DFT results

Sr3AsBi (space group Pmmn), (100) surface, 4.8 Å film / DFT-HSE06 / average nearest-neighbor distance ⟨d$_{NN}$⟩: 3.121 angstrom / extent of the slab's atomic coordinates along the surface normal: 3.805 angstrom / shortest interatomic contact: 3.002 angstrom
intermetallic Ba$_2$Au$_5$Ga, (100) thin film, about 10 Å thick (on the ordered crystal's own axes), with Ag for the outermost Au / DFT-PBEsol / average nearest-neighbor distance ⟨d$_{NN}$⟩: 2.752 angstrom / thickness excluding van der Waals radii: 9.502 angstrom / nearest-neighbor distance between a substituted site and the rest of the film: 2.750 angstrom
vanadium gallium germanide V$_5$GaGe$_2$ (space group I4/mcm), (101) slab, 10.6 Å film / DFT-r2SCAN / average nearest-neighbor distance ⟨d$_{NN}$⟩: 2.479 angstrom / extent of the slab's atomic coordinates along the surface normal: 9.196 angstrom / shortest interatomic contact: 2.367 angstrom
calcium nickel aluminum silicide Ca$_3$NiAl$_3$Si$_2$ (space group P$\bar{6}$2m), (10$\bar{1}$0) slab, 5.9 Å film / DFT-r2SCAN / average nearest-neighbor distance ⟨d$_{NN}$⟩: 2.737 angstrom / extent of the slab's atomic coordinates along the surface normal: 5.145 angstrom / shortest interatomic contact: 2.638 angstrom
cesium palladium telluride Cs$_2$PdTe$_2$ (space group Immm), (100) slab, 8.1 Å film / DFT-r2SCAN / average nearest-neighbor distance ⟨d$_{NN}$⟩: 3.022 angstrom / extent of the slab's atomic coordinates along the surface normal: 7.181 angstrom / shortest interatomic contact: 2.506 angstrom
cesium calcium fluoride Cs$_4$CaF$_5$ (space group I4/m), (001) slab, 9.0 Å film / DFT-r2SCAN / average nearest-neighbor distance ⟨d$_{NN}$⟩: 2.501 angstrom / extent of the slab's atomic coordinates along the surface normal: 7.318 angstrom / shortest interatomic contact: 2.205 angstrom
Na3SbCo2O6 (space group C2/m), (010) surface, 9.1 Å film / DFT-r2SCAN / average nearest-neighbor distance ⟨d$_{NN}$⟩: 2.088 angstrom / extent of the slab's atomic coordinates along the surface normal: 8.044 angstrom / shortest interatomic contact: 1.969 angstrom
intermetallic Sc$_2$Pt$_3$Sn (10$\bar{1}$0) surface (space group P$\bar{3}$m1), 11.9 Å film / DFT-r2SCAN / average nearest-neighbor distance ⟨d$_{NN}$⟩: 2.712 angstrom / extent of the slab's atomic coordinates along the surface normal: 10.57 angstrom / shortest interatomic contact: 2.615 angstrom